a-Si₃N₄ with 4.3 NH₂/nm² and 4.3 NH/nm², HfCl4 adsorbed on a full inhibitor layer of benzoic acid (bound by PhCOOH + NH2* → C7H5O2* + NH3; 4.3 per nm²), less one molecule per cell,, slab cell with a surface area of 1.16 nm² by ωB97M-V//r²SCAN+rVV10 (remark: not checked against measurements; one patch of a glass that a learned potential made; the slab has a lower form) => molecular adsorption energy (negative if bound) -0.73 eV
a-SiO₂ slab with 4.1 surface OH per nm², RuO4 adsorbed on a full inhibitor layer of butyl(dimethylamino)dimethylsilane (bound by SiMe2(nBu)(NMe2) + H* → SiC6H15* + C2H7N; 2.1 per nm²), slab cell with a surface area of 1.45 nm² by r²SCAN+rVV10 (remark: not checked against measurements; one patch of a glass that a learned potential made; the slab has a lower form) => molecular adsorption energy (negative if bound) -0.60 eV
bare TiN(100), RuO4 adsorbed on a full inhibitor layer of 1,2,4-triazole (bound by triazole → C2H2N3* + ½ H2; 5.6 per nm²), less one molecule per cell,, 1.78 nm² cell by r²SCAN+rVV10 (remark: not checked against measurements) => molecular adsorption energy (negative if bound) -5.55 eV
bare Ru(0001) surface, trimethylaluminium adsorbed on a full inhibitor layer of bis(dimethylamino)dimethylsilane (bound by SiMe2(NMe2)2 → SiC6H17N2* + ½ H2; 1.9 per nm²), less one molecule per cell,, slab cell with a surface area of 1.57 nm² by rev-vdW-DF2//r²SCAN+rVV10 (remark: not checked against measurements) => molecular adsorption energy (negative if bound) -1.63 eV
bare Mo(110) surface, MoCl5 adsorbed on a full inhibitor layer of HCOOH (bound by HCOOH → CHO2* + ½ H2; 7.2 per nm²), slab cell with a surface area of 1.54 nm² by optB88-vdW//r²SCAN+rVV10 (remark: not checked against measurements; the adsorbed precursor is ionized, so this holds only at about one per cell) => molecular adsorption energy (negative if bound) -1.62 eV
bare W(110) surface, (cyclopentadienyl)tris(dimethylamido)hafnium adsorbed on a full inhibitor layer of 2,2,6,6-tetramethyl-3,5-heptanedione (enol) (bound by Hthd → C11H19O2* + ½ H2; 1.3 per nm²), less one molecule per cell,, slab cell with a surface area of 1.48 nm² by r²SCAN+rVV10 (remark: not checked against measurements) => molecular adsorption energy (negative if bound) -2.82 eV
a-Al₂O₃ slab with 7.2 surface OH per nm², tricarbonyl(trimethylenemethane)ruthenium adsorbed on a full inhibitor layer of bis(dimethylamino)dimethylsilane (bound by SiMe2(NMe2)2 + H* → SiC4H12N* + C2H7N; 1.8 per nm²), slab cell with a surface area of 1.11 nm² by optB88-vdW//r²SCAN+rVV10 (remark: not checked against measurements; one patch of a glass that a learned potential made; the slab has a lower form) => molecular adsorption energy (negative if bound) -0.72 eV
AlN(0001), with NH2 on three in four of the top Al atoms and NH3 on the rest, carrying the product of N-H* + MoOCl4 → N-MoOCl3* + HCl, H2 adsorbed, 1.00 nm² cell by HSE06-D3(BJ)//r²SCAN+rVV10 (remark: not checked against measurements; the polar slab has an unscreened field; the precursor's own reaction is doubtful; the reference surface relaxed to a lower form) => molecular adsorption energy (negative if bound) -0.09 eV